{"formula": "Ba2PbAs2O6", "sg": "#166", "xc": "DFT-r2SCAN", "formation energy [eV/atom]": -2.1}
{"formula": "GaPCl", "sg": "#166", "xc": "r²SCAN+rVV10", "formation energy [eV/atom]": -0.8}
{"formula": "Tl4WF7", "sg": "#12", "xc": "r²SCAN+U", "formation energy [eV/atom]": -2.1}
{"formula": "C8H15B9O2Ru", "sg": "#4", "xc": "r²SCAN+rVV10", "formation energy [eV/atom]": -0.1}
{"formula": "Sc2TaFe", "sg": "P4mm", "xc": "DFT-r2SCAN", "formation energy [eV/atom]": 0.1}
{"formula": "CsYZnCl6", "sg": "#149", "xc": "r²SCAN+rVV10", "formation energy [eV/atom]": -2.2}
{"formula": "Mg2Au5Al", "sg": "#55", "xc": "DFT-r2SCAN", "formation energy [eV/atom]": -0.5}
{"formula": "BaPtGe", "sg": "#198", "xc": "DFT-r2SCAN", "formation energy [eV/atom]": -1.0}
{"formula": "Sr2CuO2I", "sg": "#166", "xc": "DFT-r2SCAN", "formation energy [eV/atom]": -2.1}
{"formula": "(H5O2)2(SeO4)", "sg": "#114", "xc": "r²SCAN+rVV10", "formation energy [eV/atom]": -1.0}
{"formula": "La3Ni4In4", "sg": "#71", "xc": "DFT-r2SCAN", "formation energy [eV/atom]": -0.4}
{"formula": "MnCoNiIn", "sg": "#216", "xc": "DFT-r2SCAN", "formation energy [eV/atom]": -0.2}
{"formula": "NaTcRhP2", "sg": "#119", "xc": "DFT-r2SCAN", "formation energy [eV/atom]": -0.7}
{"formula": "Cu2SF", "sg": "#74", "xc": "DFT-r2SCAN", "formation energy [eV/atom]": -0.8}
{"formula": "BaCuSb2", "sg": "#63", "xc": "r²SCAN+rVV10", "formation energy [eV/atom]": -0.7}
{"formula": "ZrCu4Zn4", "sg": "I4/mmm", "xc": "DFT-r2SCAN", "formation energy [eV/atom]": -0.1}
{"formula": "Li2NiSnO4", "sg": "#119", "xc": "r²SCAN+U", "formation energy [eV/atom]": -1.9}
{"formula": "BiSc3N2", "sg": "#194", "xc": "DFT-r2SCAN", "formation energy [eV/atom]": -1.6}
{"formula": "ZrCl", "sg": "P-3m1", "xc": "r²SCAN+rVV10", "formation energy [eV/atom]": -1.5, "measured": "ZrCl (R-3m): formation enthalpy = -63 kcal/mol (single crystal, 298.15 K)"}
{"formula": "PdIn2Ga3", "sg": "#194", "xc": "DFT-r2SCAN", "formation energy [eV/atom]": -0.1}
{"formula": "Au3In2Sb", "sg": "Immm", "xc": "DFT-r2SCAN", "formation energy [eV/atom]": -0.2}
{"formula": "Rb3Pb2CoF9", "sg": "#164", "xc": "r²SCAN+U", "formation energy [eV/atom]": -2.7}
{"formula": "LaPt3P", "sg": "#107", "xc": "DFT-r2SCAN", "formation energy [eV/atom]": -1.1}
{"formula": "Ca2CoIr2", "sg": "#71", "xc": "DFT-r2SCAN", "formation energy [eV/atom]": -0.4}
{"formula": "Ca4V2O9", "sg": "P-3c1", "xc": "DFT-r2SCAN", "formation energy [eV/atom]": -3.0}
{"formula": "Pd2VAl", "sg": "P4/mmm", "xc": "DFT-r2SCAN", "formation energy [eV/atom]": -0.6}
{"formula": "Sr2Cu3ZnSb4", "sg": "P-4m2", "xc": "DFT-r2SCAN", "formation energy [eV/atom]": -0.5}
{"formula": "Sc6Rh2Al", "sg": "#71", "xc": "DFT-r2SCAN", "formation energy [eV/atom]": -0.6}
{"formula": "Cs3HoEr2Te6", "sg": "#12", "xc": "r²SCAN+rVV10", "formation energy [eV/atom]": -1.6}
{"formula": "Ti5Ni4Ir", "sg": "#123", "xc": "DFT-r2SCAN", "formation energy [eV/atom]": -0.5}
{"formula": "Cs3Rb2US6", "sg": "C2/m", "xc": "r²SCAN+rVV10", "formation energy [eV/atom]": -1.4}
{"formula": "ZrTiFe2Ir2Al2", "sg": "P-4m2", "xc": "DFT-r2SCAN", "formation energy [eV/atom]": -0.7}